Computed values

Crystal	Space group	measured	Method	Result
PbY2CdO6	R3	-	r2SCAN shifted to the HSE06 gap	refractive index at long wavelengths 2.09; electronic permittivity 4.37; refractive index at 589 nm 2.18; birefringence at long wavelengths 0.050; birefringence at 589 nm 0.053; Abbe number 15
Cd$_{2}$I$_{3}$Br	Pmm2	-	r2SCAN+rVV10 shifted to the HSE06 gap	refractive index at long wavelengths 2.04; electronic permittivity 4.17; refractive index at 589 nm 2.13; birefringence at long wavelengths 0.058; birefringence at 589 nm 0.066; Abbe number 16
Li4P2S6	P-3m1	-	r2SCAN shifted to the HSE06 gap	refractive index at long wavelengths 2.27; electronic permittivity 5.15; refractive index at 589 nm 2.36; birefringence at long wavelengths 0.228; birefringence at 589 nm 0.254; Abbe number 20
Li$_{2}$CuSiO$_{4}$	I$\bar{4}$2m	-	r2SCAN shifted to the HSE06 gap	refractive index at long wavelengths 1.74; electronic permittivity 3.03; refractive index at 589 nm 1.79; birefringence at long wavelengths 0.116; birefringence at 589 nm 0.152; Abbe number 18
C$_{13}$H$_{20}$BNO$_{2}$	P$\bar{1}$	-	r2SCAN+rVV10 shifted to the HSE06 gap	refractive index at long wavelengths 1.67; electronic permittivity 2.78; refractive index at 589 nm 1.69; birefringence at long wavelengths 0.150; birefringence at 589 nm 0.167; Abbe number 38
CuSO$_{4}$	Pban	CuSO4 (hydrocyanite): refractive index 1.733 (at 589 nm)	r2SCAN+rVV10 shifted to the HSE06 gap	refractive index at long wavelengths 1.84; electronic permittivity 3.37; refractive index at 589 nm 1.91; birefringence at long wavelengths 0.234; birefringence at 589 nm 0.302; Abbe number 12
Sr$_{2}$Zn$_{2}$Sb$_{2}$O	P6$_{3}$/mmc	-	r2SCAN shifted to the HSE06 gap	refractive index at long wavelengths 3.03; electronic permittivity 9.21; refractive index at 589 nm 3.62; birefringence at long wavelengths 0.545; birefringence at 589 nm 0.931; onset of direct absorption at 1 per μm 1.77 eV
HgCd$_{2}$Se$_{2}$S	Cmc2$_{1}$	-	r2SCAN+rVV10 shifted to the HSE06 gap	refractive index at long wavelengths 2.60; electronic permittivity 6.75; refractive index at 589 nm 2.71; birefringence at long wavelengths 0.015; birefringence at 589 nm 0.031; onset of direct absorption at 1 per μm 1.24 eV
SmPS	Pnma	-	r2SCAN shifted to the HSE06 gap	refractive index at long wavelengths 3.14; electronic permittivity 9.85; refractive index at 589 nm 3.47; birefringence at long wavelengths 0.220; birefringence at 589 nm 0.539; onset of direct absorption at 1 per μm 1.48 eV
Ge$_{3}$O$_{4}$	P4$_{2}$/mbc	-	r2SCAN shifted to the HSE06 gap	refractive index at long wavelengths 2.14; electronic permittivity 4.58; refractive index at 589 nm 2.23; birefringence at long wavelengths 0.052; birefringence at 589 nm 0.065; Abbe number 17
CaCl$_{2}$·H$_{2}$O	Pnma	-	r2SCAN+rVV10 shifted to the HSE06 gap	refractive index at long wavelengths 1.71; electronic permittivity 2.93; refractive index at 589 nm 1.73; birefringence at long wavelengths 0.025; birefringence at 589 nm 0.025; Abbe number 50
Rb2TlZnCl5	I4/mcm	-	r2SCAN shifted to the HSE06 gap with spin–orbit coupling	refractive index at long wavelengths 1.76; electronic permittivity 3.10; refractive index at 589 nm 1.79; birefringence at long wavelengths 0.031; birefringence at 589 nm 0.040; Abbe number 31
Cs$_{2}$I$_{3}$O$_{8}$(IO$_{3}$)	P6$_{3}$	-	r2SCAN shifted to the HSE06 gap	refractive index at long wavelengths 1.95; electronic permittivity 3.79; refractive index at 589 nm 2.00; birefringence at long wavelengths 0.088; birefringence at 589 nm 0.100; Abbe number 23
orthorhombic CoO<sub>7</sub>Sr<sub>3</sub>Ta	Aea2	-	r2SCAN+U shifted to the HSE06 gap	refractive index at long wavelengths 2.05; electronic permittivity 4.22; refractive index at 589 nm 2.13; birefringence at long wavelengths 0.057; birefringence at 589 nm 0.092; onset of direct absorption at 1 per μm 3.00 eV
C$_{4}$H$_{7}$CdIN$_{2}$OS$_{2}$	P2$_{1}$/c	-	r2SCAN+rVV10 shifted to the HSE06 gap	refractive index at long wavelengths 1.88; electronic permittivity 3.53; refractive index at 589 nm 1.93; birefringence at long wavelengths 0.200; birefringence at 589 nm 0.220; Abbe number 23
C$_{10}$H$_{14}$O$_{5}$	P$\bar{1}$	-	r2SCAN+rVV10 shifted to the HSE06 gap	refractive index at long wavelengths 1.65; electronic permittivity 2.72; refractive index at 589 nm 1.68; birefringence at long wavelengths 0.220; birefringence at 589 nm 0.264; Abbe number 28
ScPSe$_{2}$S$_{2}$	P$\bar{1}$	-	r2SCAN+rVV10 shifted to the HSE06 gap	refractive index at long wavelengths 2.57; electronic permittivity 6.58; refractive index at 589 nm 2.80; birefringence at long wavelengths 0.249; birefringence at 589 nm 0.353; onset of direct absorption at 1 per μm 2.23 eV
sodium scandium zirconium sulfide Na$_{2}$Sc$_{2}$ZrS$_{6}$	C2/m	-	r2SCAN shifted to the HSE06 gap	refractive index at long wavelengths 2.42; electronic permittivity 5.84; refractive index at 589 nm 2.61; birefringence at long wavelengths 0.250; birefringence at 589 nm 0.351; onset of direct absorption at 1 per μm 3.15 eV
triclinic FO<sub>4</sub>RbS	P-1	-	r2SCAN shifted to the HSE06 gap	refractive index at long wavelengths 1.55; electronic permittivity 2.41; refractive index at 589 nm 1.57; birefringence at long wavelengths 0.160; birefringence at 589 nm 0.173; Abbe number 61
lithium yttrium iodide LiYI$_{4}$	C2/m	-	r2SCAN shifted to the HSE06 gap with spin–orbit coupling	refractive index at long wavelengths 2.07; electronic permittivity 4.28; refractive index at 589 nm 2.16; birefringence at long wavelengths 0.073; birefringence at 589 nm 0.094; Abbe number 16
manganese chromium oxide Mn$_{13}$Cr$_{3}$O$_{32}$	C2/m	-	r2SCAN+U shifted to the HSE06 gap	refractive index at long wavelengths 2.42; electronic permittivity 5.87; refractive index at 589 nm 2.65; birefringence at long wavelengths 0.077; birefringence at 589 nm 0.213; onset of direct absorption at 1 per μm 2.33 eV
Co$_{2}$Ti$_{3}$W(PO$_{4}$)$_{6}$	R3	-	r2SCAN+U shifted to the HSE06 gap	refractive index at long wavelengths 1.98; electronic permittivity 3.93; refractive index at 589 nm 1.57; birefringence at long wavelengths 0.317; birefringence at 589 nm 1.173; onset of direct absorption at 1 per μm 1.19 eV
Li$_{7}$O$_{2}$Cl$_{3}$	I4/mmm	-	r2SCAN shifted to the HSE06 gap	refractive index at long wavelengths 1.70; electronic permittivity 2.88; refractive index at 589 nm 1.72; birefringence at long wavelengths 0.000; birefringence at 589 nm 0.001; Abbe number 49
LuB$_{12}$H$_{12}$	C2/c	-	r2SCAN shifted to the HSE06 gap	refractive index at long wavelengths 1.99; electronic permittivity 3.95; refractive index at 589 nm 1.91; birefringence at long wavelengths 0.064; birefringence at 589 nm 0.294; onset of direct absorption at 1 per μm 1.64 eV